Simulation summary

| formula | system | theory | remark | infrared intensity (per cell, summed over both in-plane directions) [km/mol] |
|---|---|---|---|---|
| α-cristobalite SiO2(101) slab bearing 4.9 single silanols (≡Si-OH) per square nanometer of surface | band of the bend of OH bonded to Si (mixed with the Si-O stretch of OH bonded to Si; motion of the slab's own bonds; the 3rd highest in wavenumber of 3 such; 2 modes per cell) at the reacting site before the step Zr-O-H* + HfCl4 → Zr-O-HfCl3* + HCl (earlier: ZrCl4 binds at O-H and loses Cl as HCl, then H2O replaces the grafted group's Cl with OH, releasing HCl (three times)), 1.6 nm² surface cell | PBEsol | not checked against measurements; rough, from few k-points | 100 |